Simulation summary

Crystal & Space group & Case & Functional & Theoretical band gap [eV] \\
\hline
LaTiNi2 & Amm2 & on the lattice of LaScNi2 & DFT-PBEsol & 0.0 \\